Simulation summary

When Ti4CoHg3 (space group P4/mmm) is calculated with DFT-r2SCAN (remark: doubtful: two programs disagree under PBEsol), the spin polarisation of the electronic states near the Fermi level is 27.64 % and the maximum spin magnetic moment on a single atom is 1.589 μB.
We ran DFT-r2SCAN on MnCo3Ga2 (space group #164) (at a pressure of 1.5 GPa) and found that its magnetization M is 0.8 μB/atom.
When a freestanding sheet of SnInBiTe4 is calculated with revTPSS (remark: doubtful), the conduction band minimum below the vacuum level is 4.8 eV.
When orthorhombic zinc germanium nitride (space group #33) (+2% [001] uniaxial strain) is calculated with DFT-r2SCAN, the electron effective mass is 0.19 mₑ.
When NbRu2CoAl2 (space group Pmma) is calculated with DFT-HSE06, the volume is 14 Å3/atom.
When rosiaite-type nickel antimonate (at a pressure of 4.5 GPa) is calculated with PET-OMat-S (machine-learned potential), the volume is 12 Å3/atom.
When CuHgAlTe3 (space group Cm) is calculated with r²SCAN+SOC (remark: doubtful: it includes the strain energy of another functional's geometry), the heat of formation is -0.3 eV per atom.
When FeNi5 (space group Cmmm) (+4.5% uniaxial strain along [001], other dimensions held) is calculated with EAM (force field), the strain-induced change in total energy is 14.25 meV/atom and the uniaxial stress (tension positive) is 8.664 GPa.
We ran DFT-HSE06 on La3Au2Sn4 (space group #12) and found that its volume is 28 Å3/atom.
When V2GaS4 (space group I41/amd) (+1% uniaxial strain along [110]) is calculated with DFT-PBEsol, the calculated energy band gap is 0.0 eV.
We ran MACE-MPA-0 (machine-learned potential) on CoCu2 (space group #139) and found that its volume is 12 Å3/atom.
When SnMnS3 (space group #11) is calculated with mBEEF, the density of electronic states g(E) within roughly 0.2 eV on either side of the Fermi level is 0.233 states/eV per atom, the spin polarisation of the electronic states near the Fermi level is 69.72 % and the maximum spin magnetic moment on a single atom is 3.219 μB.
When WIrNi4 (space group F-43m) is calculated with MACE-MPA-0 (machine-learned potential), the VRH shear modulus G is 142.5 GPa, the Hill Young's modulus EH is 372.4 GPa, the C11 is 505.1 GPa, the C12 is 228.6 GPa, the C44 is 145.5 GPa and the Hill-averaged Poisson ratio is 0.306.
When ZrRhPdCo (space group #47) is calculated with DFT-PBEsol (remark: without LO-TO splitting), the top zone-centre optical mode is 231 cm^-1.
We ran DFT-PBEsol on Cs2AgCoCl6 (space group #164) (remark: without LO-TO splitting) and found that its top zone-centre optical mode is 324 cm^-1.
When NbVO5 (space group #9) is calculated with LAK (remark: doubtful), the electron effective mass is 2.02 mₑ.